compound & symmetry & system & theory & remark & result \\
\hline
rhombohedral AgCrTe$_{2}$(10$\bar{1}$0) surface & R$\bar{3}$m, rhombohedral & 4.5 Å slab & r²SCAN & - & surface energy 0.48 J/m2 \\
hexagonal Hf$_{2}$Co$_{3}$Ge(10$\bar{1}$0) surface & P6$_{3}$/mmc, hexagonal & 8.6 Å slab & r²SCAN & - & mean distance to the nearest neighbour 2.491 Å; distance between the film's outermost nuclei 7.312 Å; shortest distance between two atoms 2.289 Å \\
Ruddlesden–Popper NaPrTiO$_{4}$ & - & - & GGA-PBEsol & - & magnetic moment 0.28 μB/atom \\
tetragonal Hf$_{2}$MnRh & P4/mmm, tetragonal & - & OFR2 & - & density of states within about 0.4 eV of the Fermi level 0.415 states/eV per atom \\
hexagonal TiIrGe & P$\bar{6}$2m, hexagonal & - & AM05 & doubtful: it includes the strain energy of another functional's geometry & formation energy -0.74 eV/atom \\
TiRhCuSn & F-43m & (110) surface, 4.4 Å film & HISS+SOC & doubtful: it includes the strain energy of another functional's geometry & surface energy 1.67 J/m2 \\
Ba2BiTaO6 & R-3 & Cs substituting for Ba, 1 in 8 & r²SCAN & - & lattice constant a 6.089 Å; lattice constant c 14.77 Å; mean distance from the doped site to its 3 nearest neighbours 3.056 Å; change in volume per atom 0.186 % \\
cubic SiC$_{2}$N$_{4}$ & Pn$\bar{3}$m, cubic & Ge replacing C, substitution level 1/16 & DD-PBE0 & - & calculated widest gap near the Fermi level 6.122 eV; calculated gap between filled and empty levels 6.122 eV \\
LaVOSe2 & C2/m & (010) surface, 7.8 Å film & r²SCAN & - & calculated band gap 0.38 eV \\
orthorhombic La$_{2}$Cu$_{4}$As$_{2}$P & C222$_{1}$, orthorhombic & - & GGA-PBEsol & - & density of states within about 0.4 eV of the Fermi level 0.476 states/eV per atom; energy of mixing from La2Cu4P3 and La2Cu4As3 in the I-4m2 structure 15.77 meV/atom \\
monoclinic Al$_{2}$S$_{3}$ (aluminium sulphide) & C2/m, monoclinic & (100)-oriented surface, 7.4 Å slab & DFT-LDA & - & ionization potential 6.19 eV \\
orthorhombic CuBi & Pmma, orthorhombic & atomically thin sheet, 2 ML & BEEF-vdW & doubtful & density of states within about 0.2 eV of the Fermi level 0.267 states/eV per atom \\